Simulation summary

formula  symmetry  method  result
HgZn(SCN)4  I-4  r²SCAN  nearest-neighbour bond length d(C–N) 1.16 angstrom; nearest-neighbour bond length d(C–S) 1.64 angstrom; nearest-neighbour bond length d(Zn–N) 1.94 angstrom; nearest-neighbour bond length d(Hg–S) 2.59 angstrom
ordered Rb₀.₅Na₀.₅ZnP  No. 164  r²SCAN  r2SCAN band gap without spin-orbit coupling 1.31 eV
Tb2O2S  P-3m1  r²SCAN  effective mass of electrons 0.66 mₑ
SnP₄O₁₂  No. 15  r²SCAN  effective mass of electrons at an angle of 11° to the normal of the (100) plane 0.68 mₑ; me* (11° from [001]) 1.0 mₑ; electron effective mass along the b axis 1.0 mₑ
Na3CeY2Se6  C2/m  r2SCAN+rVV10  atomic volume 25.9 Å³/atom
RbCuI₂Cl₆  No. 2  r2SCAN+rVV10  electric field gradient Vzz at Rb 2.47 ×10²¹ V/m²; asymmetry parameter η of the Rb EFG tensor 0.45; Rb quadrupolar coupling constant CQ (absolute value) 7.98 MHz; maximum rubidium nuclear quadrupole resonance (NQR) frequency 4.13 MHz; electric field gradient Vzz at Cu -13.5 ×10²¹ V/m²; asymmetry parameter η of the Cu EFG tensor 0.23
Fe₃Ni₄  No. 71  r²SCAN  Drude plasma frequency 6.57 eV; rms band velocity at the Fermi level 5.01 ×10⁵ m/s; ρ·λ 7.60 ×10⁻¹⁶ Ω m²; lowest plasma frequency ωp 5.97 eV; maximum plasma frequency 7.39 eV; ρ × λ (best axis) 5.18 ×10⁻¹⁶ Ω m²
TiTa3Al2C2  P3m1  r²SCAN  calculated band gap 0.00 eV
SrCa₂Si₆  No. 12  r²SCAN  stiffness coefficient c11 117 GPa; stiffness coefficient c12 20.1 GPa; stiffness coefficient c13 35.0 GPa; stiffness coefficient c22 143 GPa; stiffness coefficient c23 68.7 GPa; stiffness coefficient c33 98.5 GPa
AgUSe₃  No. 148  r2SCAN+rVV10  nearest-neighbour bond length d(U–Se) 2.75 angstrom; nearest-neighbour bond length d(Ag–Se) 2.77 angstrom
ScHfCu₄  No. 216  r²SCAN  atomic volume 14.7 Å³/atom
Ba2Pt4Ga3Sn  P-4m2  r²SCAN  Re(ε) at 633 nm -11; Im(ε) at 633 nm 16
LaY₂PuS₄  No. 10  r²SCAN  mean Bader basin volume V_Bader of La 22.1 Å3; mean Bader basin volume V_Bader of Y 15.2 Å3; mean Bader basin volume V_Bader of Pu 22.1 Å3; mean Bader basin volume V_Bader of S 26.5 Å3
hafnium germanate (HfGeO₄)  No. 141  r²SCAN  Ge quadrupolar coupling constant CQ (absolute value) 33.6 MHz; maximum germanium nuclear quadrupole resonance (NQR) frequency 5.60 MHz; electric field gradient Vzz at O 8.15 ×10²¹ V/m²; asymmetry parameter η of the O EFG tensor 0.51; O quadrupolar coupling constant CQ (absolute value) 5.05 MHz; maximum oxygen nuclear quadrupole resonance (NQR) frequency 1.45 MHz
defect chalcopyrite mercury gallium telluride  No. 82  r2SCAN+rVV10  electric field gradient Vzz at Te -25.9 ×10²¹ V/m²; asymmetry parameter η of the Te EFG tensor 0.51
Ba₂ScNpO₆  No. 225  r2SCAN shifted to the HSE06 gap  static refractive index n(0) 2.02; ε∞ 4.09; n(589 nm) 2.06; Abbe number 31; direct optical absorption onset E_onset at 1 μm⁻¹ 3.42 eV; calculated offset of the absorption onset above the band gap 0.46 eV